Simulation summary

- near-interface Si dangling bond backed by three O, SiO₂ on Si₀.₇₅Ge₀.₂₅(001) strained to Si, 3.6 Å into the amorphous SiO2 from interface 2, total charge 0, reaction: Si-H + H2O → Si-OH + H2: r2SCAN+rVV10 + transition-state theory with a kT/h prefactor (remark: one path at one site in one model; the products have a lower arrangement; not checked against measurements) common logarithm of the zero-point-corrected back-reaction rate in s⁻¹ at 125 °C -12.6, common logarithm of the zero-point-corrected back-reaction rate in s⁻¹ at 400 °C -2.0
- monoclinic P21/c phase of Hf₀.₂₅Zr₀.₇₅O₂ with 3.12% uncompensated vacancies on the O sublattice, σ = 0, single SQS configuration, Zr₂₄Hf₈O₆₂: r2SCAN+rVV10 cell angle beta 99.1 deg, volume per cation 34.75 Å³
- bare monoclinic HfO2(-111), C atom (bonded to 2 O and C, and to O of the surface) of intact adsorbed acetic acid, coverage 0.76 per nm²: HSE06 ΔSCF on r2SCAN+rVV10 geometries (remark: its lab check passed, but had no case like this; at best metastable, as a reacted form is lower) C 1s core ionization energy (relative to the vacuum level of the surface with no adsorbate, calibrated using one experimental peak) 294.58 eV
- otherwise clean Si₀.₅Ge₀.₅(001)(2×1) of an unrelaxed epilayer lattice-locked to silicon, −2.0% biaxial strain, reaction Cl* + H* → HCl(g) (recombinative desorption) at neighbouring atoms of two dimers in one row (Si-Cl and Si-H), 2.36 nm² surface cell: transition-state theory on rev-vdW-DF2//r2SCAN+rVV10 (remark: r2SCAN+rVV10 missed its lab check on barriers; one random arrangement of the alloy; the products lie above the transition state; the saddle may be that of another motion) common logarithm of the reaction rate constant over the barrier (s⁻¹) at T = 400 °C -1.3, common logarithm of the reaction rate constant over the barrier (s⁻¹) at T = 600 °C 2.3, common logarithm of the reaction rate constant over the barrier (s⁻¹) at T = 800 °C 4.6, common logarithm of the reaction rate constant over the barrier (s⁻¹) at T = 1000 °C 6.1
- gas-phase H-loss channel [SnHI]⁺ → [SnI]⁺ + H: ωB97M-V//ωB97X-D3(BJ) (remark: not checked against measurements) dissociation energy D_0 0.80 eV
- cubic Ag (Fm-3m), O–vacancy complex, equilibrated vacancies, P_O₂ = 1 bar, provided no compound phase forms: r2SCAN+rVV10 on rescaled r2SCAN geometries (remark: not checked against measurements) log₁₀ solubility of O (O/host atomic ratio) at 100 °C -8.9, log₁₀ solubility of O (O/host atomic ratio) at 400 °C -6.3, log₁₀ solubility of O (O/host atomic ratio) at 800 °C -5.0
- methylated a-SiO₂ slab modeling SiOCH, bearing 2.8 Si-CH₃ groups and 1.4 OH groups per nm², reaction O-H* + Ru(cymene)(chd) → O-Ru(cymene)(chd·H)* (Ru(cymene)(chd) = (1,3-cyclohexadiene)(p-cymene)ruthenium) at a full inhibitor layer of acetic acid (bound by AcOH + OH* → C2H3O2* + H2O; 0.7 per nm²), 1.45 nm² supercell: ωB97M-V//r2SCAN+rVV10 (remark: not checked against measurements; one patch of a glass that a learned potential made; the slab may have a lower form) reaction energy to the adsorbed products, relative to the separated reactants -0.42 eV
- CH2CCHCC adsorbed on Al/Ni-terminated NiAl(110): rev-vdW-DF2 smallest bond length between C of the adsorbate and Ni of the surface 1.96 Å, smallest bond length between C of the adsorbate and Al of the surface 1.98 Å, r_max(C–C), adsorbate-internal bonds 1.46 Å, length of the longest C-H bond within the adsorbed species 1.10 Å
- rutile GeO2 (P42/mnm), Cl migration by the interstitial mechanism, path: the lowest for long-range travel along one line, charge +1: r²SCAN (remark: a rival form or path lies close; not checked against measurements) energy barrier to migration with the cell volume changed hydrostatically by -1.5% 0.685 eV, energy barrier to migration with the cell volume changed hydrostatically by +1.5% 0.804 eV, diffusion barrier at -2% equibiaxial strain in the (001) plane 0.427 eV, diffusion barrier at +2% equibiaxial strain in the (001) plane 0.878 eV, migration energy at -1% strain under uniaxial stress along [100], most favorable orientation 0.715 eV, migration energy at +1% strain under uniaxial stress along [100], most favorable orientation 0.783 eV
- orthorhombic NiSi (Pnma), MnP-type phase, cell edges b < a < c, stretched along [001] with zero transverse and shear stresses: RPBE (remark: not checked against measurements; the functionals may not fail in the same way; not well converged with the k-mesh, so an early peak may not be real) engineering strain at the peak of the tensile stress–strain curve 14.4 %
- V_O near the orthorhombic Hf₀.₅Zr₀.₅O₂(100)/amorphous SiO₂ interface, 0.7 Å into orthorhombic Hf₀.₅Zr₀.₅O₂ from interface 1, site bonded to 1 Hf + 1 Zr: HSE06 (remark: one site in one model; this method missed its lab check) CTL (+2/+1) relative to the o-Hf₀.₅Zr₀.₅O₂ VBM 4.43 eV, transition level below conduction band of orthorhombic Hf0.5Zr0.5O2 (+2/+1) 1.14 eV, (+2/+1) charge transition level above the a-SiO₂ VBM 5.00 eV, E_C − E_t (+2/+1, a-SiO₂) 2.47 eV, CTL (+1/0) relative to the o-Hf₀.₅Zr₀.₅O₂ VBM 4.88 eV, transition level below conduction band of orthorhombic Hf0.5Zr0.5O2 (+1/0) 0.69 eV
- F at the coincidence interface of Ir(111) with cubic (3C) SiC(111) terminated by Si, most energetically favourable site, 1 impurity atom per 0.77 nm², cell matching 4:3, misorientation 30°, strain on SiC 1.9%/1.9%: r²SCAN (remark: an idealized interface, with no sites tried inside the SiC) d_min(F-Si) at the F solute 1.63 Å, Bader charge of the fluorine solute -0.90 e, V_Voronoi of the F solute 15.3 Å³
- bare WC(0001), ending in W, reaction H2 → H* + H*, A = 0.88 nm², P = 10 Pa: transition-state theory on optB88-vdW//r2SCAN+rVV10 (remark: r2SCAN+rVV10 missed its lab check on barriers) Arrhenius E_a of the reaction from the adsorbed state at 250 °C 0.13 eV, log10(k/s⁻¹) from the adsorbed state at 250 °C 11.3, log10 of the back-reaction rate constant in s⁻¹ at 250 °C -1.8, log10 of the reaction probability at 250 °C -0.3
- amorphous indium gallium zinc oxide with an atomic ratio of In:Ga:Zn = 1:2:1, O atom (bonded to 3 Ga at 1.86 to 1.94 Å), defect-free, melt-quenched sample 1: r²SCAN (remark: such values missed their lab check; a learned potential made the glass) ¹⁷O quadrupolar coupling constant C_Q 4.89 MHz, electric field gradient asymmetry parameter 0.13
- two-dimensional GeSe monolayer with the SnS-type lattice, biaxially strained by +4%, polar distortion removed, polar-phase cell retained: HSE06 on r2SCAN+rVV10 geometries (remark: not checked against measurements) total energy with respect to the polar structure 702.68 meV per 4-atom cell
- monoclinic ZnGaInO₄ (P2/m), N interstitial defect, Ga and Zn ordered in rows, charge +3, C1 symmetry, atom: the defect's N, with 2 O and 1 In as neighbours: r²SCAN (remark: further local modes may be missing) highest local vibrational mode (LVM) frequency with only this atom allowed to move 1061 1/cm, Einstein wavenumber along the intermediate principal axis (all other atoms fixed) 988 1/cm, Einstein wavenumber along the softest principal axis (all other atoms fixed) 406 1/cm